{"formula": "AlHPRb(11-20) surface", "sg": "P63mc", "case": "9.9 Å film", "xc": "WC", "remark": "doubtful: it includes the strain energy of another functional's geometry", "surface energy γ [J m-2]": 0.57}
{"formula": "arsenopyrite-type rhodium diphosphide(100) surface", "case": "10.6 Å film", "xc": "HISS", "remark": "doubtful: it includes the strain energy of another functional's geometry", "surface energy γ [J m-2]": 1.41}
{"formula": "CGeSi(110) surface", "sg": "I41md", "case": "3.6 Å film", "xc": "hybrid DFT (HSE06)", "remark": "doubtful: it includes the strain energy of another functional's geometry", "surface energy γ [J m-2]": 1.43}
{"formula": "AgMnZn(110) surface", "sg": "P4/nmm", "case": "7.9 Å film", "xc": "PET-OMat-S (machine-learned potential)", "surface energy γ [J m-2]": 1.31}
{"formula": "ClIPb(100) surface", "sg": "P4/nmm", "case": "14.2 Å film", "xc": "DFT (r2SCAN)", "surface energy γ [J m-2]": 0.07}
{"formula": "AuC2InTi4(11-20) surface", "sg": "P-6m2", "case": "7.7 Å film", "xc": "DFT (r2SCAN)", "surface energy γ [J m-2]": 2.17}
{"formula": "BaGe2Sn2(100) surface", "sg": "I4/mmm", "case": "4.9 Å film", "xc": "PET-OMat-S (machine-learned potential)", "surface energy γ [J m-2]": 0.33}
{"formula": "AgAu2SrZn2(10-10) surface", "sg": "P-3m1", "case": "7.7 Å film", "xc": "hybrid DFT (HSE06)", "remark": "doubtful: it includes the strain energy of another functional's geometry", "surface energy γ [J m-2]": 0.95}
{"formula": "Al4AsPSb2(010) surface", "sg": "Cm", "case": "10.4 Å film", "xc": "hybrid DFT (HSE06)", "surface energy γ [J m-2]": 0.68}
{"formula": "MgS3Te2Zn4(11-20) surface", "sg": "R3m", "case": "8.0 Å film", "xc": "DFT (LDA)", "remark": "doubtful: it includes the strain energy of another functional's geometry", "surface energy γ [J m-2]": 0.36}
{"formula": "AlCu2Pd(110) surface", "sg": "F-43m", "case": "4.2 Å film", "xc": "TM", "remark": "doubtful: it includes the strain energy of another functional's geometry", "surface energy γ [J m-2]": 1.87}
{"formula": "HfGeO4", "sg": "I41/a", "case": "(101) surface, 13.2 Å film", "xc": "DFT (r2SCAN)", "surface energy γ [J m-2]": 1.78}